Simulation summary

[r2SCAN+rVV10] orthorhombic Pd3B (001) with a tetragonal TiAl3 (112) overlayer: ideal work of separation (W_sep) = 3.59 J/m², shortest interfacial contact distance = 2.16 Å, work function of TiAl3 minus that of Pd3B = -0.79 eV
[r2SCAN+rVV10] orthorhombic Sb2S3 (100) with a tetragonal NbRu (101) overlayer (remark: this method failed a lab check: work of separation): ideal work of separation (W_sep) = 3.01 J/m²